Computed values

Q: What does r2SCAN+rVV10 and HSE06 give for ZrBr₂ (zirconium bromide) [P1̄]?
A: The static relative permittivity is 7.8.